Calculations on Sb4AsPTeS3 in Cm with r2SCAN+D4 (remark: doubtful: it includes the strain energy of another functional's geometry) yield a mixing enthalpy with respect to Cm Sb4As2TeS3 and Cm Sb4P2TeS3 of 5.665 meV atom⁻¹.